Simulation summary

At the HSE level, a P_Al center in cubic ordered AlSb₀.₇₅As₀.₂₅ [No. 215] (chemically ordered alloy) (remark: a charge may not be stable) shows a highest thermodynamically stable charge state of 2 e.

According to HSE, a nearest-neighbor C_O–Gaᵢ pair in beta-Ga₂O₃ [No. 12] (ground-state configuration in each charge state) (remark: not checked against measurements) has a change in defect formation energy at -1.5% volumetric strain under hydrostatic deformation, charge state +1, Fermi level at the VBM of 368 meV, a change in defect formation energy at +1.5% volumetric strain under hydrostatic deformation, charge state +1, Fermi level at the VBM of -356 meV, a formation energy at -2% (001) biaxial strain relative to the unstrained crystal, charge state +1, Fermi level at the valence band maximum of 601 meV, a formation energy at +2% (001) biaxial strain relative to the unstrained crystal, charge state +1, Fermi level at the valence band maximum of -508 meV, a strain-induced shift in formation energy for charge state q = +1 with E_F at the valence band maximum, uniaxial stress along [100], ε = -1% of 134 meV and a strain-induced shift in formation energy for charge state q = +1 with E_F at the valence band maximum, uniaxial stress along [100], ε = +1% of -138 meV.

At the PBEsol on r2SCAN geometries level, interstitial H (1.4 Å outside the electrode's outer plane that the polarization points towards; nearest its centre are H at 0.0 Å, W at 1.8 Å and Hf at 2.0 Å) in a stack of slab of orthorhombic Hf₀.₅Zr₀.₅O₂ between the (001) faces of two tungsten electrodes (remark: atoms' shifts narrowly missed their lab check; one small model of the interface) shows an initial-state O 1s XPS shift produced by the defect at a single atomic site 3.6 Å from its center of 0.03 eV, an initial-state W 4f XPS shift produced by the defect at a single atomic site 3.7 Å from its center of -0.01 eV and an initial-state Hf 4f XPS shift produced by the defect at a single atomic site 3.9 Å from its center of 0.01 eV.

According to HSE06 on r2SCAN geometries, a Zn atom (with a share of the trapped electrons; neighbours O at 1.99, 2.02 and 2.31 Å; nearest metal Zn at 2.42 Å; 3.27 Å from the defect) at interstitial H (charge -1; as a hydroxyl; nearest metals Zn at 2.5 Å, Zn at 2.5 Å, Zn at 3.3 Å, Zn at 3.4 Å and Zn at 3.6 Å) in amorphous Ga-Zn mixed oxide with a molar Ga-to-Zn ratio of 1:5 (remark: such values missed their lab check; a learned potential made the glass; it may ionize in a larger cell; metals trap two of the electrons, and in HSE06 such forms are almost never as stable as charge +1) has a ⁶⁷Zn NMR quadrupolar coupling parameter C_Q of 22.5 MHz and an EFG tensor asymmetry of 0.25.

According to HSE, an erbium dopant on a germanium site in rutile GeO2 (remark: a further charge may be stable; not checked against measurements) has a highest thermodynamically stable charge state of 0.00 e and a lowest stable charge state of -1 e.

At the PBEsol (partly with r2SCAN force constants) + T-matrix and Boltzmann transport level, a Ni_Al center in AlAs (neutral defect with 3 unpaired electrons, concentration 1 × 10²⁰ cm⁻³) (remark: the same calculation in r2SCAN missed its lab check; leaves out scattering by the defect's spin or reorientation) shows a phonon thermal conductivity at 300 K with mean free paths limited to 20 nm by boundary scattering of 6.85 W/m·K, a phonon thermal conductivity at 300 K with mean free paths limited to 100 nm by boundary scattering of 15.3 W/m·K and a phonon thermal conductivity at 300 K with mean free paths limited to 1000 nm by boundary scattering of 30.8 W/m·K.

At the HSE level, a Ge_Se center in antimonselite (Sb₂Se₃) (substitutional on Wyckoff letter c (multiplicity 4), antimony coordination number 3, mean neighbour distance 2.87 Å) (remark: a further charge may be stable) shows a highest thermodynamically stable charge state of 4 e and a lowest stable charge state of -2 e.

At the transition-state theory on RPBE//r2SCAN+rVV10 level, the reaction O-H* + O-La(C5H5)2* → (O)2La(C5H5)* + CpH (later ligand exchange; following O-H* + LaCp3 → O-La(C5H5)2* + CpH; the grafted La is bonded to one O and two OH of the surface) on OH-terminated amorphous SiO₂ (4.1 OH nm⁻²) (A_cell = 1.45 nm²) (remark: r2SCAN+rVV10 missed its lab check on barriers; a higher saddle may lie on the way; one patch of a glass that a learned potential made) shows a log10 of the barrier-crossing rate constant (k in s⁻¹) at 100 °C of 5.0, a log10 of the barrier-crossing rate constant (k in s⁻¹) at 200 °C of 6.7, a log10 of the barrier-crossing rate constant (k in s⁻¹) at 300 °C of 7.7 and a log10 of the barrier-crossing rate constant (k in s⁻¹) at 400 °C of 8.5.

At the r2SCAN molecular dynamics level, one impact of a neutral 5 eV H atom on hydrogen-terminated silicon (100) in the 2×1 reconstruction (one H at each end of every dimer) (incidence normal to the surface, impact site 0.1 Å from the uppermost Si atom, passing 0.58 Å from H sitting 1.4 Å above the top and 0.10 Å from Si sitting at the top, target at 0 K, depths relative to the host's topmost atom, positive down) (remark: the total energy wasn't well conserved; one trajectory, not a mean) shows a slab kinetic energy at 85 fs of 2.03 eV and a slab kinetic energy at 205.3 fs of 0.68 eV.

According to RPBE on rescaled r2SCAN geometries, the C-O pair (C off-centre on a vacant Ni site and O off-centre on a vacant Ni site) in orthorhombic NiSi [No. 62] (MnP-type, supercell with 96 lattice sites) (remark: not checked against measurements; may include binding to the vacancies beside the guests; the two sharing one site, which wasn't tried, may be lower; the interaction reaches far, so further shells and periodic images may matter) has an E_b of the most stable configuration found (E_b > 0 for attraction) of 1.351 eV.

At the r²SCAN level, an In atom (bonded to 6 O; 2.99 Å from the defect) at interstitial H (charge +1; as a hydroxyl; nearest metals In at 2.5 Å, In at 2.6 Å, In at 2.7 Å, In at 2.8 Å and In at 3.0 Å) in amorphous In₂O₃ (remark: not checked against measurements; a learned potential made the glass; without the cell's charged background, about 0.2 eV higher per unit of positive charge; with the core hole its sign may differ) shows a ΔE_B(In 1s, initial state) with respect to the pristine-film In average of 0.28 eV and an initial-state In 1s core-level binding energy shift relative to the same atom in the defect-free structure of 0.04 eV.

According to GGA-PBEsol, the band of the C-C stretch of CH bonded to two C and Ru (mixed with the bend of CH bonded to two C and Ru; the 2nd highest in wavenumber of 5 such; 2 modes per cell) at the reacting site after the step RuCp2 → Ru(C5H5)* + C5H5* on bare (0001)-oriented Ru (1.0 nm² per periodic cell) (remark: the product may have lower forms) has a mean length of the bonds involved in the stretch of 1.461 Å.